Simulation summary

- TiSnSi2O8 (P3m1): PBEsol hole mass (harmonic mean over directions) 1.708 m_e, highest zone-centre vibration of the computed cell 1177 cm⁻¹
- AlCr4CuTe8 (I-4m2, No. 119), Te-site Cl (next to 1 Al and 3 Cr), sublattice concentration 1/16: PBE (remark: doubtful: the moment doesn't fit the electron count, so bands are partly filled on this k-mesh) net spin moment of the cell 24.89 μB, largest spin moment on one atom 3.207 μB
- tetragonal diiron arsenide: PBEsol net moment 1.1 μB per atom
- Al5P3As2 (R3m), (11-20) surface, 3.9 Å film: PET-OMAD-S+D3(BJ) (machine-learned potential) surface energy 1.0 J/m²
- HfZrSe2Te2 (Pm), sheet, 2 layers: PBE+D3(BJ) cleavage energy 0.5 J/m²
- β-InSe (P63/mmc): PBEsol+D3 (remark: doubtful: the gap is so narrow that the bands may be inverted) hole mass (harmonic mean over directions) 0.086 m_e [observed: InSe (γ, R3m): hole mass = 0.17 m_e (along c, photoluminescence)]
- ordered Ba0.5Sr0.5F2 (R-3m, No. 166): revTPSS (remark: doubtful) hole mass (harmonic mean over directions) 3.863 m_e
- thallium indium disulfide-II, neutral vacant In site, 28-atom host supercell, chemical potentials taken from the elemental phases: PBE (remark: doubtful: it includes the strain energy of another functional's geometry) defect formation energy 3.9 eV
- TiNbN2 (P-6m2), (11-20) surface, 7.3 Å film: PBEsol mean distance to the nearest neighbour 2.057 Å, distance between the film's outermost nuclei 5.697 Å, shortest distance between two atoms 1.941 Å
- AlAs3Ga3In2P3 (Cm, No. 8): HSE06 calculated band gap 1.6 eV
- CoMoNiSi6 (I4mm, No. 107), (100) surface plane, t_film = 5.5 Å: MACE-MPA-0 (machine-learned potential) (remark: doubtful: the cell's symmetry or starting geometry may have kept it from a lower structure) surface energy 1.5 J/m²
- CdHgTeSe (Pm): MACE-MPA-0 (machine-learned potential) energy of mixing from CdHgTe2 and CdHgSe2 in the P3m1 structure 6.129 meV/atom
- LiFeVO4 (Cmcm): LDA (remark: doubtful) density of states within about 0.4 eV of the Fermi level 0.405 states/eV per atom, spin polarisation near the Fermi level -99.22 %
- ScAlO3 (R32): PBEsol energy of formation -3.3 eV per atom
- mercury selenide (P3_221, No. 154), Hg-site Cd, sublattice concentration 1/12: WC calculated widest gap near the Fermi level 0.859 eV, calculated gap between filled and empty levels 0.859 eV [observed: undoped HgSe (F-43m): band gap = 0.0 eV (zero-gap material)]
- Cu2Pt (P-3m1, No. 164), (11-20) surface plane, t_film = 6.7 Å: PBE density of states within about 0.2 eV of the Fermi level 0.623 states/eV per atom